Simulation summary

According to r2SCAN and r2SCAN+rVV10, rhombohedral barium bismuth tin sulfide (BaBi2SnS6) (R3) has a refractive indices for light polarised (across c) of 3.073 and a refractive indices for light polarised (along c) of 3.064.

At the r²SCAN level, tetragonal copper gold aluminum telluride (CuAuAl2Te4) (I-4) shows a refractive indices for light polarised (across c) of 3.069 and a refractive indices for light polarised (along c) of 3.039.

According to r2SCAN and r2SCAN+rVV10, Ba2MgAs2 (Cmc21) has a refractive indices for light polarised (along a) of 2.850, a refractive indices for light polarised (along b) of 2.773 and a refractive indices for light polarised (along c) of 2.873.

At the r²SCAN level, trigonal HfSSe (P3m1) shows a refractive indices for light polarised (across c) of 3.217 and a refractive indices for light polarised (along c) of 2.286.

According to r²SCAN, monoclinic zinc beryllium telluride (ZnBeTe2) (Cm) has a refractive indices for light polarised (at θ = 81° from z and φ = 0° from x) of 2.706, a refractive indices for light polarised (along b) of 2.709 and a refractive indices for light polarised (at θ = 9° from z and φ = 180° from x) of 2.731.

At the r²SCAN level, orthorhombic Se2SrTe (Pmn2_1) shows a refractive indices for light polarised (along a) of 3.672, a refractive indices for light polarised (along b) of 2.314 and a refractive indices for light polarised (along c) of 3.260.

At the r²SCAN level, BiAuSeS (R3m) shows a refractive indices for light polarised (across c) of 3.051 and a refractive indices for light polarised (along c) of 3.150.

According to r²SCAN, tetragonal magnesium gallium aluminum oxide (MgGaAlO4) (P4_122) has a refractive indices for light polarised (across c) of 1.799 and a refractive indices for light polarised (along c) of 1.798.

According to r²SCAN, rhombohedral InNb3O24P6 (R3) has a refractive indices for light polarised (across c) of 1.815 and a refractive indices for light polarised (along c) of 1.782.

At the r²SCAN level, monoclinic CsO5SeV (P2_1) shows a refractive indices for light polarised (along b) of 1.743, a refractive indices for light polarised (at θ = 80° from z and φ = 180° from x) of 1.746 and a refractive indices for light polarised (at θ = 10° from z and φ = 0° from x) of 1.804.

At the r²SCAN level, hexagonal ordered W0.875Mo0.125Se2 (P-6m2) shows a refractive indices for light polarised (across c) of 3.822 and a refractive indices for light polarised (along c) of 2.524.

At the r²SCAN level, rhombohedral F3Ge3O4P (R3) shows a refractive indices for light polarised (across c) of 1.733 and a refractive indices for light polarised (along c) of 1.748.

At the r2SCAN and r2SCAN+rVV10 level, orthorhombic Ag2Se3Si (Cmc2_1) shows a refractive indices for light polarised (along a) of 2.683, a refractive indices for light polarised (along b) of 2.733 and a refractive indices for light polarised (along c) of 2.851.

At the r2SCAN and r2SCAN+rVV10 level, monoclinic AgAlP2Se6 (C2) shows a refractive indices for light polarised (along z) of 2.215, a refractive indices for light polarised (along a) of 3.017 and a refractive indices for light polarised (along b) of 3.023.

Experiment gives GaP (F-43m) a refractive index of 3.2 (optical region) and a refractive index of 3.45 (at 560 nm). According to r²SCAN, 2H-gallium monophosphide has a refractive indices for light polarised (across c) of 3.011 and a refractive indices for light polarised (along c) of 3.074.

At the r²SCAN level, tetragonal In2Se2Te (I4_1md) shows a refractive indices for light polarised (across c) of 2.467 and a refractive indices for light polarised (along c) of 2.387.